First-principles data

Calculations on a substrate-free ZrO₂ film 6 cation layers thick, cut parallel to the (110) plane of the tetragonal P42/nmc crystal (H₂O adsorbed on both surfaces at 3 per 26 Å² each, indexed to lattice parameters 3.6, 3.6 and 5.2 Å) with r2SCAN+rVV10 (remark: not checked against measurements; some molecules are loosely bound and turn easily; sensitive to the arrangement of H; the k-mesh can miss a band edge) yield an E_vac − E_VBM averaged over both surfaces of 6.03 eV, an electron affinity χ (two-surface average) of 1.42 eV and a calculated energy band gap (counting any surface states) of 4.61 eV. Calculations on a free-standing (111) film of 5 cation layers cut from monoclinic (P21/c) Hf0.5Zr0.5O2 (Hf and Zr in alternate planes, with 1 × (O replaced by 2 Cl) on each face per 49 Å² cell) with r2SCAN+rVV10 (remark: the same calculation in HSE06 missed its lab check; the k-mesh can miss a band edge) yield an ionization energy from the bulk VBM averaged over both surfaces of 8.32 eV. Calculations on a polar o-phase (Pca21) HfO₂ (111) film with 3 layers of metal ions and vacuum on both sides (polar axis ∥ c, H₂O adsorbed on both sides (4 per side per 45 Å² cell), the positive side losing 1 H⁺ per cell to the negative side) with r2SCAN+rVV10 (remark: not checked against measurements; some molecules are loosely bound and turn easily; sensitive to the arrangement of H; the k-mesh can miss a band edge) yield an ionization energy at the positive polar face of 6.18 eV and an IE of the P⁻ face of 5.31 eV.